According to GGA-PBE, neutral H at an interstitial site in AlGaN<sub>2</sub> (P3m1, #156) (36-atom supercell, elemental reference states) (remark: doubtful: it includes the strain energy of another functional's geometry) has an energy of formation of 3.5 eV.
According to rSCAN, a sheet of MoSeTe (P63mc) (2 layers) (remark: doubtful) has an EA of 3.5 eV.
At the PBE+D3(BJ) level, a sheet of HfSn2S6 (C2/m) (1 layer) shows a formation energy of -0.8 eV atom⁻¹.
At the GGA-PBEsol level, Ga at the C position in SiCO<sub>4</sub> (C222<sub>1</sub>, #20) (on 1 of 4 sublattice sites) shows a lattice parameter a of 6.582 Å, a b of 6.485 Å, a lattice parameter c of 6.431 Å, an average distance from the dopant site to its 4 nearest neighbors of 1.805 Å and a lattice volume change on a per-atom basis of 12.17 %.
At the GGA-PBEsol level, a neutral Ca vacancy in SrCaTi2O6 (I-42m) (40-atom cell) shows a mean outward displacement of first-shell atoms from the defect site of 0.181 Å and a largest atomic shift in the host crystal of 0.233 Å.
At the rev-vdW-DF2 level, a neutral missing Se atom (next to 3 Nb) in NbWSe<sub>4</sub> (P-6m2, #187) (24-atom supercell, elemental reference states) (remark: doubtful: it includes the strain energy of another functional's geometry) shows an energy of formation of 2.4 eV.
At the LDA level, the B<sub>2</sub>NP(11-20) surface (R3m, #160) (7.3 Å thick film) shows an E<sub>vac</sub> − E<sub>VBM</sub> of 5.3 eV.
According to GGA-PBE, Al substituting for Si (site 1 of 2) in 6R-CaSi2 (R-3m) (25% Al) has a DOS within ~0.4 eV of E<sub>F</sub> of 0.294 states/eV per atom.
At the GGA-PBEsol level, neutral Ti on the Nb site in TiNbCo<sub>4</sub> (F-43m, #216) (24-atom supercell, elemental reference states) (remark: doubtful: it includes the strain energy of another functional's geometry) shows an energy of formation of -0.5 eV.
According to GGA-PBE, the Pb<sub>2</sub>SeTe(11-20) surface (R-3m, #166) (4.4 Å thick film) has an E<sub>vac</sub> − E<sub>VBM</sub> of 4.6 eV.
At the PET-MAD-S 1.6+D3(BJ) (machine-learned potential) level, the InSc<sub>2</sub>N<sub>3</sub>(010) surface (Immm, #71) (6.8 Å thick film) shows a surface energy of 1.5 J/m².
At the optB88-vdW level, the (111) surface of δ-TiH2 (Fm-3m) (12.8 Å film) shows a surface energy of 1.5 J/m².